| crystal | system | functional | remark | result |
|---|---|---|---|---|
| amorphous HfO2 with 6.7 OH per nm² | inhibitor layer of tris(dimethylamino)(methyl)silane (bound by SiMe(NMe2)3 + H* → SiC5H15N2* + C2H7N), 1.19 nm² cell | HSE06-D3(BJ)//r2SCAN+rVV10 | r2SCAN+rVV10 missed its lab check on layers' densities and losses; one patch of a glass that a learned potential made; this layer may not form | θ_sat, until sites run out or further molecules gain over 0.5 eV less than the first 1.7 molecules per nm² |
| amorphous WO3 with 4.1 OH per nm² (a model of tungsten's native oxide) | inhibitor layer of butanethiol (bound by BuSH + OH* → C4H9S* + H2O), 1.46 nm² cell | optB88-vdW//r2SCAN+rVV10 | r2SCAN+rVV10 missed its lab check on layers' densities and losses; one patch of a glass that a learned potential made; the full layer is unfavourable at 200 °C and 100 Pa; this layer may not form | θ_sat, until sites run out or further molecules gain over 0.5 eV less than the first 4.1 molecules per nm² |
| methylated a-SiO2 representing SiOCH, with surface densities of 2.8 nm⁻² for Si-CH3 and 1.4 nm⁻² for OH | inhibitor layer of isopropanol (bound by iPrOH + OH* → C3H7O* + H2O), 1.45 nm² supercell | HSE06-D3(BJ)//r2SCAN+rVV10 | r2SCAN+rVV10 missed its lab check on layers' densities and losses; another form might fill its gaps; one patch of a glass that a learned potential made; the slab may have a lower form; this layer may not form | θ_sat, until sites run out or further molecules gain over 0.5 eV less than the first 0.7 molecules per nm² |
| clean molybdenum (110) surface | inhibitor layer of isopropanol (bound by iPrOH → C3H7O* + ½ H2), 1.54 nm² supercell | RPBE//r2SCAN+rVV10 | r2SCAN+rVV10 missed its lab check on layers' densities and losses; the full layer's count is a toss-up | θ_sat, until sites run out or further molecules gain over 1.3 eV less than the first 3.9 molecules per nm² |
| disordered RuO2 adlayer on Ru(0001) with surface OH coverage of 3.8 per nm² (model of native RuOx on Ru) | inhibitor layer of aniline (bound by aniline + OH* → C6H6N* + H2O), 1.57 nm² supercell | optB88-vdW//r2SCAN+rVV10 | r2SCAN+rVV10 missed its lab check on layers' densities and losses; its electronic state is in doubt; one patch of a glass that a learned potential made; sensitive to the site | θ_sat, until sites run out or further molecules gain over 0.6 eV less than the first 3.8 molecules per nm² |
| amorphous Al2O3 with 7.2 OH/nm² | inhibitor layer of pyridine (bound by pyridine → pyridine*), 1.11 nm² supercell | rev-vdW-DF2//r2SCAN+rVV10 | r2SCAN+rVV10 missed its lab check on layers' densities and losses; one more molecule would fit; one patch of a glass that a learned potential made; the slab has a lower form | θ_sat, until sites run out or further molecules gain over 0.5 eV less than the first 0.9 molecules per nm² |
| clean copper (111) surface | inhibitor layer of butanoic acid (bound by nPrCOOH → C4H7O2* + ½ H2), 1.48 nm² supercell | RPBE//r2SCAN+rVV10 | r2SCAN+rVV10 missed its lab check on layers' densities and losses | θ_sat, until sites run out or further molecules gain over 0.6 eV less than the first 4.7 molecules per nm² |
| clean ruthenium (0001) surface | inhibitor layer of acetic acid (bound by AcOH → C2H3O2* + ½ H2), 1.57 nm² supercell | r2SCAN+rVV10 | this method missed its lab check on layers' densities and losses | θ_sat, until sites run out or further molecules gain over 1.2 eV less than the first 7.6 molecules per nm² |
| bare Pt(111) | inhibitor layer of (dimethylamino)trimethylsilane (bound by SiMe3(NMe2) → SiC5H14N* + ½ H2), 1.67 nm² cell | RPBE//r2SCAN+rVV10 | r2SCAN+rVV10 missed its lab check on layers' densities and losses | θ_sat, until sites run out or further molecules gain over 0.8 eV less than the first 1.8 molecules per nm² |
| amorphous TiO2 with 4.1 OH/nm² | inhibitor layer of trimethoxy(propyl)silane (bound by Si(nPr)(OMe)3 + H* → SiC5H13O2* + CH4O), 1.46 nm² supercell | optB88-vdW//r2SCAN+rVV10 | r2SCAN+rVV10 missed its lab check on layers' densities and losses; one patch of a glass that a learned potential made; sensitive to the site | θ_sat, until sites run out or further molecules gain over 0.8 eV less than the first 2.7 molecules per nm² |
| amorphous Ta2O5 with 4.7 OH per nm² | inhibitor layer of 3-hexyne (bound by hexyne + H* → C6H11*), 1.27 nm² cell | optB88-vdW//r2SCAN+rVV10 | r2SCAN+rVV10 missed its lab check on layers' densities and losses; one patch of a glass that a learned potential made; the slab has a lower form; this layer may not form | θ_sat, until sites run out or further molecules gain over 0.6 eV less than the first 3.1 molecules per nm² |
| amorphous Si3N4 with 4.3×10¹⁴ cm⁻² NH2 and 4.3×10¹⁴ cm⁻² NH | inhibitor layer of butanal (bound by butanal → C4H8O*, opening a bond of the surface), 1.16 nm² supercell | ωB97M-V//r2SCAN+rVV10 | r2SCAN+rVV10 missed its lab check on layers' densities and losses; one more molecule would fit; one patch of a glass that a learned potential made; the slab has a lower form; this layer may not form | θ_sat, until sites run out or further molecules gain over 0.5 eV less than the first 0.9 molecules per nm² |
| bare W(110) | inhibitor layer of HCOOH (bound by HCOOH → CHO2* + ½ H2), 1.48 nm² cell | r2SCAN+rVV10 | this method missed its lab check on layers' densities and losses; the full layer is bonded otherwise than a lone molecule | θ_sat, until sites run out or further molecules gain over 1.8 eV less than the first 7.4 molecules per nm² |
| bare TiN(100) | inhibitor layer of diethyl disulfide (bound by Et2S2 → 2 C2H5S*), 1.78 nm² cell | optB88-vdW//r2SCAN+rVV10 | r2SCAN+rVV10 missed its lab check on layers' densities and losses; its electronic state is in doubt | θ_sat, until sites run out or further molecules gain over 1.3 eV less than the first 2.8 molecules per nm² |
| bare NiSi(010), in the setting Pnma, whose b is the shortest axis | inhibitor layer of aniline (bound by aniline → C6H6N* + H*), 1.13 nm² cell | optB88-vdW//r2SCAN+rVV10 | r2SCAN+rVV10 missed its lab check on layers' densities and losses; the slab has a lower form | θ_sat, until sites run out or further molecules gain over 1.0 eV less than the first 3.5 molecules per nm² |
| Si(100)-(2×1), with one H on each dimer atom | inhibitor layer of 3-hexyne (bound by hexyne + H* → C6H11*), 1.18 nm² cell | r2SCAN+rVV10 | this method missed its lab check on layers' densities and losses; this layer may not form | θ_sat, until sites run out or further molecules gain over 0.5 eV less than the first 3.4 molecules per nm² |